PBEsol on HSE06 geometries predicts that a substitutional Co impurity at the Ga site (Co_Ga) in zinc blende gallium(III) arsenide (F-43m) (charge -1, spin 3/2, about Td symmetry, nucleus: As with 1 Co at 2.42 Å and 3 Ga at 2.43 Å, 2.42 Å from the atom with the most spin, mean of 4 alike) has a ⁷⁵As nuclear quadrupole coupling constant of -56.6 MHz and a net spin within the atom's Voronoi cell of 0.087 electrons.